DFT results

At the hybrid DFT (HSE06) level, MgWC2 (I-42d) shows a computed smallest valence-to-conduction band separation at the same k-point of 1.26 eV, a mass per unit volume of 6.88 g/cc and an E_compound − E_competing phases of 515 meV atom⁻¹. According to hybrid DFT (HSE06), LiSr2ScB4O10 (P2_1/c) has a computed smallest valence-to-conduction band separation at the same k-point of 6.76 eV and a bandgap calculated with spin–orbit coupling (SOC) of 6.76 eV.